DFT results

Compound, Case, Functional, Remark, Result
the reaction cyclo[C(CHCH)CH(O)CHCHCHCH]* → cyclo[C(CHC)CH(O)CHCHCHCH]* + H* on Ru(10-11), -, RPBE//rev-vdW-DF2, -, activation energy from the adsorbed reactant 0.45 eV
the reaction CH3C* → CH3* + C* on Al/Sc-terminated Al3Sc(111), -, rev-vdW-DF2, this method missed its lab check, activation energy from the adsorbed reactant 1.72 eV
SiF2I(ads) → SiF2(ads) + I(ads) on CoSi(100) with mixed Co/Si termination, -, RPBE//rev-vdW-DF2, -, activation energy from the adsorbed reactant 0.14 eV
transfer of SiI3 from adsorbed cyclo[CH(SiI3)CHCHCHCH] to the Ni-terminated (100) face of δ-Ni2Si (axis order b < a < c) to leave adsorbed Cp, -, r2SCAN+rVV10//rev-vdW-DF2, the same calculation in rev-vdW-DF2 missed its lab check, activation energy from the adsorbed reactant 0.74 eV; saddle-point energy with respect to the gaseous reactant -2.23 eV
elementary step Mo(NH2)Br2* → Mo(HBr)(NH)Br* on β-Mo2N(001) with Mo/N termination, -, rev-vdW-DF2, "this method missed its lab check; only an estimate, as no saddle converged", activation energy from the adsorbed reactant 2.12 eV
surface reaction CCC_ads → C2_ads + C_ads at the Si-terminated (111) surface of NiSi2, -, r2SCAN+rVV10//rev-vdW-DF2, the same calculation in rev-vdW-DF2 missed its lab check; the surface itself rearranges, activation energy from the adsorbed reactant 1.79 eV
AlBrCl3* → AlCl3* + Br* on the Al-terminated Al3Ta(110) surface, -, rev-vdW-DF2, this method missed its lab check, activation energy from the adsorbed reactant 0.02 eV
the reaction SiCl2F2* → SiCl2F* + F* on Si-terminated IrSi(011) (axes b < a < c), -, r2SCAN+rVV10//rev-vdW-DF2, the same calculation in rev-vdW-DF2 missed its lab check; further bonds break past the saddle, activation energy from the adsorbed reactant 0.77 eV; saddle-point energy with respect to the gaseous reactant 0.31 eV
SiF2I2* → SiFI2* + F* step on the Si-terminated PtSi(011) slab (axes b < a < c), -, r2SCAN+rVV10//rev-vdW-DF2, "the same calculation in rev-vdW-DF2 missed its lab check; a lower path, on which other bonds change too, may exist; further bonds break past the saddle", activation energy from the adsorbed reactant 0.76 eV; saddle-point energy with respect to the gaseous reactant 0.21 eV
elementary step Al(Me-amd)(CH3)2* → Al(CH3)2* + Me-amd* on the Al/Co-terminated CoAl (110) facet, "Me-amd: N,N'-dimethylacetamidinate", r2SCAN+rVV10//rev-vdW-DF2, "the same calculation in rev-vdW-DF2 missed its lab check; a bond is so stretched that an adsorbate may be little more than its pieces; the barrier may be far too high, as the path may not begin at the reactant's lowest pose; the slab's lower magnetic state isn't used", activation energy from the adsorbed reactant 0.51 eV
reaction Ta((CH3)3CNH)(NH3)* → Ta((CH3)3CNH2)(NH2)* on N-terminated ε-TaN(10-11), -, rev-vdW-DF2, this method missed its lab check, activation energy from the adsorbed reactant 1.04 eV
CCN(ads) → C2(ads) + N(ads) on the Rh(111) surface, -, optB88-vdW//rev-vdW-DF2, the same calculation in rev-vdW-DF2 missed its lab check, activation energy from the adsorbed reactant 2.27 eV
dissociation step Al(CH3CH(CH2)CH3)F_ads → Al(CH3CH(CH2)CH3)_ads + F_ads at the Al/Rh-terminated (110) face of RhAl, -, optB88-vdW//rev-vdW-DF2, the same calculation in rev-vdW-DF2 missed its lab check, activation energy from the adsorbed reactant 0.73 eV
CH3CCH* → CH3CC* + H* on the Si-terminated Mo5Si3(110) surface, -, RPBE//rev-vdW-DF2, -, activation energy from the adsorbed reactant 1.58 eV; saddle-point energy with respect to the gaseous reactant -0.23 eV
SiH2Br2(ads) → SiHBr2(ads) + H(ads) on the Mo(110) surface, -, r2SCAN+rVV10//rev-vdW-DF2, the same calculation in rev-vdW-DF2 missed its lab check; it probably has a faster way to split; the saddle is mainly another motion than the bond's breaking; further bonds break past the saddle, activation energy from the adsorbed reactant 0.17 eV; saddle-point energy with respect to the gaseous reactant -2.86 eV
CH2NH(ads) → CH2N(ads) + H(ads) on TiN(100) with mixed N/Ti termination, -, optB88-vdW//rev-vdW-DF2, the same calculation in rev-vdW-DF2 missed its lab check, activation energy from the adsorbed reactant 1.18 eV; saddle-point energy with respect to the gaseous reactant 0.08 eV
W(CH3)6(ads) → W(CH2)(CH3)5(ads) + H(ads) on the W(110) surface, -, rev-vdW-DF2, this method missed its lab check; a reactant or product has no intact minimum, activation energy from the adsorbed reactant 0.41 eV; saddle-point energy with respect to the gaseous reactant -0.43 eV
SiClI(ads) → SiCl(ads) + I(ads) on NiSi(111) with mixed Ni/Si termination, -, optB88-vdW//rev-vdW-DF2, "the same calculation in rev-vdW-DF2 missed its lab check; the surface itself rearranges; a bond is so stretched that an adsorbate may be little more than its pieces; the saddle has no imaginary mode on a rigid slab; the barrier may be too low, as DFT didn't follow the whole path", activation energy from the adsorbed reactant 0.04 eV
dissociation of SiCl3N(C(CH3)(NCH3))(CH3)* into SiCl2N(C(CH3)(NCH3))(CH3)* and Cl* on the Si-terminated (011) surface of MnP-type RhSi (axes b < a < c), -, r2SCAN+rVV10//rev-vdW-DF2, "the same calculation in rev-vdW-DF2 missed its lab check; a lower, chelated state may have been missed; the saddle is mainly another motion than the bond's breaking", activation energy from the adsorbed reactant 0.54 eV
SiH2CH3* → SiHCH3* + H* on the Si-terminated Mo3Si(110) surface, -, optB88-vdW//rev-vdW-DF2, the same calculation in rev-vdW-DF2 missed its lab check; the top lies below the separated reactants or products, activation energy from the adsorbed reactant 0.10 eV
CCO(ads) → C2(ads) + O(ads) on the Ir(211) surface, -, rev-vdW-DF2, this method missed its lab check, activation energy from the adsorbed reactant 1.68 eV
reaction AlH(N(CH3)3)* → Al(N(CH3)3)* + H* on Al-terminated θ-CuAl2(001), -, rev-vdW-DF2, this method missed its lab check; the surface itself rearranges, activation energy from the adsorbed reactant 0.38 eV
CH3C(O)N(ads) → CH3CO(ads) + N(ads) on the Ni(111) surface, -, r2SCAN+rVV10//rev-vdW-DF2, the same calculation in rev-vdW-DF2 missed its lab check, activation energy from the adsorbed reactant 1.18 eV
reaction cyclo[CH(Si)CHCHCHCH]* → (Cp)* + Si* on Si-terminated NbSi2(10-12), -, rev-vdW-DF2, "this method missed its lab check; the barrier may be too low, as DFT didn't follow the whole path", activation energy from the adsorbed reactant 1.03 eV